HSE06 predicts that the point defect Zn_{Si} in zinc-blende Si0.5Ge0.5 (an ordered alloy, charge -1, spin 1/2, about Cs symmetry, nucleus: Zn with 4 Ge at 2.38 to 2.50 Å, part of the defect, 2.5 Å from the atom with the most spin) (remark: probably depends on the cell's size; the isotropic part lacks core polarization) has a ⁶⁷Zn principal hyperfine coupling constant (smallest in magnitude) of 3.60 MHz, a ⁶⁷Zn principal hyperfine coupling constant (intermediate in magnitude) of -19.5 MHz and a ⁶⁷Zn HFC tensor eigenvalue of greatest magnitude of -20.0 MHz.
HSE06 gives the point defect Zn_{Ge} in rutile germania [P42/mnm, No. 136] (charge +1, spin 3/2, about C2h symmetry, nucleus: Zn with 6 O at 1.95 to 2.06 Å, part of the defect, 2.06 Å from the atom with the most spin) (remark: the isotropic part lacks core polarization) a ⁶⁷Zn principal hyperfine coupling constant (smallest in magnitude) of -18.0 MHz, a ⁶⁷Zn principal hyperfine coupling constant (intermediate in magnitude) of -23.5 MHz and a ⁶⁷Zn HFC tensor eigenvalue of greatest magnitude of -43.0 MHz.